With MACE-MPA-0 (machine-learned potential), we obtain for hexagonal Ni6CoPt (P-6m2) a mean atomic volume of 11.6 Å3/atom.